Simulation summary

| crystal | space group | theory | magnetic moment [μB per atom] |
|---|---|---|---|
| Mo1 Ti1 | Fd-3m | DFT (PBEsol) | 0.0 |
| Cs2MnVI6 | Fm-3m | r2SCAN+U | 0.8 |
| Ag3 Cu2 Y1 | P6/mmm | r2SCAN meta-GGA | 0.0 |
| Br1 Cl1 K1 | I4/mmm | r2SCAN+rVV10 | 0.0 |
| Li3Co2Ge2 | R-3m | r2SCAN meta-GGA | 0.0 |
| F4 La1 Tl1 | P4/mmm | r2SCAN meta-GGA | 0.0 |
| H1 O3 Rb1 Te1 | P1 | PBE0 | 0.0 |
| As3 B1 Ga2 O12 | I-4 | HSE06 hybrid DFT | 0.0 |
| B3 O7 V1 | P1 | r2SCAN meta-GGA | 0.0 |
| In1 Li1 S2 | Pmc21 | HSE06+D3 | 0.0 |
| Cd1 S4 Si1 Sr1 | Ama2 | r2SCAN+rVV10 | 0.0 |
| Sr3Sc2O5I2 | I213 | r2SCAN+rVV10 | 0.0 |
| As1 Ca1 Cd1 H1 | P3m1 | r2SCAN meta-GGA | 0.0 |
| C4 Mo3 V1 | R3m | r2SCAN meta-GGA | 0.1 |
| Hf2 S3 Se1 | R-3m | r2SCAN+rVV10 | 0.0 |
| Li3YAs2 | P-3m1 | r2SCAN meta-GGA | 0.0 |